Calculated properties

DFT (r2SCAN) gives the (105) face of La3Cu4Ge4 in Immm, orthorhombic a surface energy of 1.19 J/m2.

r2SCAN+rVV10 gives the (0001) face of epsilon-InSe a surface energy of 0.13 J/m2.

DFT (r2SCAN) gives the (100) face of Ti3Cd3O in Fd-3m, cubic a surface energy of 1.01 J/m2.

DFT (r2SCAN) predicts that the (10-11) face of MoB3 in R-3m, rhombohedral has a surface energy of 2.77 J/m2.

DFT (r2SCAN) predicts that the (321) face of CaMg3Cd12Te16 in I-43m, cubic has a surface energy of 0.42 J/m2.

DFT-LDA predicts that the (10-11) face of Ru2B3 in P6_3/mmc, hexagonal has a surface energy of 3.31 J/m2.

DFT (r2SCAN) gives the (021) face of Na3Au2Bi3 in Cmcm, orthorhombic a surface energy of 0.34 J/m2.

r2SCAN+rVV10 predicts that the (116) face of BaPd2Sb2 in I4/mmm, tetragonal has a surface energy of 0.81 J/m2.

r2SCAN+rVV10 gives the (111) face of ZrZnAl2 in P4/mmm, tetragonal a surface energy of 1.90 J/m2.

DFT (r2SCAN) gives the (100) face of Mg2GeO4 in Fd-3m, cubic a surface energy of 1.66 J/m2.

DFT (r2SCAN) predicts that the (110) face of Nb2Cr4Si5 in Ibam, orthorhombic (spin-paired calculation) has a surface energy of 2.37 J/m2.

DFT (r2SCAN) gives the (010) surface of Zn16Be16OTe31 in Imm2 a surface energy of 0.34 J/m2.

DFT (PBEsol) gives the (0001) face of ThAl3 in P6_3/mmc, hexagonal a surface energy of 1.37 J/m2.

DFT (r2SCAN) predicts that the (110) face of pyrochlore Sm2Sn2O7 (remark: may be polar) has a surface energy of 1.68 J/m2.

DFT (r2SCAN) predicts that the (310) face of LiY2Si2 in P4/mbm, tetragonal has a surface energy of 1.25 J/m2.

DFT (r2SCAN) gives the (130) face of Hf2Ni6Pt in C2/m, monoclinic (spin-paired calculation) a surface energy of 2.17 J/m2.

DFT (r2SCAN) predicts that the (11-24) surface of PrAuPb in P63/mmc (remark: perhaps lowered by a distortion) has a surface energy of 0.76 J/m2.

DFT (r2SCAN) predicts that the (311) face of ZrB12 in Fm-3m, cubic has a surface energy of 2.94 J/m2.

DFT (r2SCAN) predicts that the (10-12) face of LuSiB in P-6m2, hexagonal has a surface energy of 1.80 J/m2.

DFT (r2SCAN) predicts that the (132) face of ordered Mg0.8Cd0.2Te in I-4, tetragonal has a surface energy of 0.36 J/m2.

DFT (r2SCAN) gives the (311) face of MgNb2O6 in Pbcn, orthorhombic a surface energy of 1.09 J/m2.

DFT (r2SCAN) gives the (201) surface of Sc2TcSi2 in P4/mbm a surface energy of 1.88 J/m2.

DFT (r2SCAN) predicts that the (001) face of NiRh3Zn4 in P4/mmm, tetragonal (spin-paired calculation) has a surface energy of 2.02 J/m2.

DFT (r2SCAN) predicts that the (20-23) surface of Ba3MgRu2O9 in P63/mmc (remark: may be polar) has a surface energy of 1.19 J/m2.

DFT (r2SCAN) predicts that the (311) face of C15 CaIr2 in Fd-3m, cubic has a surface energy of 1.80 J/m2.

r2SCAN+rVV10 predicts that the (201) surface of Y4InTe3 in Cmmm has a surface energy of 0.67 J/m2.

DFT-LDA predicts that the (10-10) face of Y3GaN2 in P6_3/mmc, hexagonal has a surface energy of 1.20 J/m2.

DFT (r2SCAN) gives the (201) face of Ba2Nd2Fe4O11 in Cmmm, orthorhombic a surface energy of 1.20 J/m2.

r2SCAN+D4 predicts that the (0001) face of 4Ha-TaSe2 has a surface energy of 0.15 J/m2.

DFT (r2SCAN) predicts that the (010) face of monazite LaPO4 has a surface energy of 0.63 J/m2.

DFT (r2SCAN) gives the (112) face of Be2PbSiP4 in I-4, tetragonal (remark: may be polar) a surface energy of 0.96 J/m2.

r2SCAN+rVV10 gives the (210) surface of Zr3Si in P42/n a surface energy of 2.17 J/m2.